Calculated properties

C15 NaPt2 [Fd-3m] | MS-PBEl (remark: doubtful) | density of states within about 0.2 eV of the Fermi level 0.386 states/eV per atom
monoclinic Co1 Cu1 La1 Li1 [C2, no. 5] | hybrid DFT (HSE06) | volume 18.9 Å³/atom